- Nb–H bond cleavage on electron attachment to gas-phase NbH giving H⁻ and neutral Nb: r2SCAN-D4//ωB97X-D3(BJ) (remark: not checked against measurements) thermochemical threshold energy at 0 K 1.92 eV
- bare Mo(110), N atom (bonded to 2 C and Si, and to Mo of the surface; one of 2 alike) of intact adsorbed SiMe2(NMe2)2, coverage 0.89 per nm²: RPBE ΔSCF on r2SCAN+rVV10 geometries (remark: its lab check passed, but had no case like this; at best metastable, as a reacted form is lower) core-level N 1s binding energy (from the Fermi level, calibrated to one measured line) 399.87 eV
- cubic diamond (C), substitutional iron impurity (FeC), uncharged: r2SCAN + T-matrix and Boltzmann transport (remark: this method missed its lab check) lattice thermal conductivity at 300 K (1e17 defects/cm³) 2320 W/(m K), lattice thermal conductivity at 300 K (1e18 defects/cm³) 2180 W/(m K), lattice thermal conductivity at 300 K (1e19 defects/cm³) 1560 W/(m K), lattice thermal conductivity at 300 K (1e20 defects/cm³) 630 W/(m K)
- low-density non-crystalline InGaZnO4 (mass density 5.53 g/cm³), O atom (bonded to 2 In and 1 Zn; 3.58 Å from the defect) at interstitial H (charge -1; as a hydroxyl; nearest metals In at 2.6 Å, Ga at 2.6 Å, Ga at 3.1 Å, In at 3.3 Å and Ga at 3.4 Å): DFT-r2SCAN (remark: not checked against measurements; a learned potential made the glass; metals trap two of the electrons, and in HSE06 such forms are almost never as stable as charge +1; without the cell's charged background, about 0.2 eV higher per unit of positive charge; with the core hole its sign may differ) initial-state O 1s binding-energy shift (relative to its element's mean in the defect-free film) -0.20 eV, initial-state O 1s binding-energy shift (relative to the same atom without the defect) 0.17 eV
- Pca2₁ ZrO2, (111)-oriented film, -2% biaxial strain: r2SCAN+rVV10 (remark: not checked against measurements) lattice constant a 5.223 Å, lattice constant b 5.026 Å, lattice constant c 5.050 Å
- wurtzite AlN with Y on 4.17% of the cation sites, stress-free, one quasi-random Al46Y2N48 cell: r2SCAN+rVV10 (remark: this method missed its lab check) electromechanical coupling kt² 7.7 %
- the product complex of the gas-phase protolysis SiH3N(CH3)2 + HCOOH → SiH3OCHO + HN(CH3)2, singlet: PW6B95-D3(BJ)//ωB97X-D3(BJ) (remark: not checked against measurements) enthalpy at 298 K relative to the separated reactants -74.2 kJ/mol
- bare Pnma-NiSi(010) (shortest cell edge along b), Si atom (in SiH3; bonded to 3 H, and to 2 Ni and Si of the surface) of reacted SiH4 (split into SiH3 (on Ni and Si) and H (on Si)), θ = 0.89 nm⁻²: RPBE ΔSCF on r2SCAN+rVV10 geometries (remark: not checked against measurements; the thin slab distorts; the surface is metastable, as it has a lower form; other products may be lower) core-level Si 2p3/2 binding-energy shift (relative to Si bonded to 4 H in gaseous SiH4, after adding the adsorbate-free surface's work function) -2.42 eV
- aqueous cleavage of the Si-H bond of Si(BH3⁻)(SiH3)(OH)-H (a cluster model of silicon with boron) by OH⁻, 3 additional explicit H₂O, etchant at 1 mol L⁻¹, associative reaction path: ωB97M-V/C-PCM//B3LYP-D4 (remark: this method missed its lab check; the change with temperature is unreliable; continuum solvation is poor at so high a charge) log10 of the Eyring rate per bond in s⁻¹ (80 °C, 1 mol/L of etchant) 0.2
- N2OSi2 (space group Cmc21), zinc-on-silicon substitution (ZnSi), charge -1, spin 1/2, about C1 symmetry, nucleus: N with 2 Si at 1.65 to 1.67 Å and 1 Zn at 1.93 Å, 3.02 Å from the atom with the most spin: DFT-HSE06 principal ¹⁴N hyperfine value (smallest in size) 9.18 MHz, principal ¹⁴N hyperfine value (middle in size) 9.27 MHz, principal ¹⁴N hyperfine value (largest in size) 17.9 MHz, core-polarization part of the isotropic ¹⁴N hyperfine coupling -2.63 MHz
- CH3CHC(O)CHC(a) → CH2CHC(O)CHC(a) + H(a) on the Ru(0001) facet: optB88-vdW//rev-vdW-DF2 (remark: the same calculation in rev-vdW-DF2 missed its lab check) activation barrier from the adsorbed reactant 0.50 eV
- the gas-phase reaction Mo(iPr)F5 → MoF5 + iPr: a collision-limit estimate on ωB97M(2)//PBE0-D3(BJ) (remark: not checked against measurements) log10 of an upper bound on the high-pressure rate constant in s⁻¹ (200 °C) 7.8, log10 of an upper bound on the high-pressure rate constant in s⁻¹ (300 °C) 9.9, log10 of an upper bound on the high-pressure rate constant in s⁻¹ (400 °C) 11.4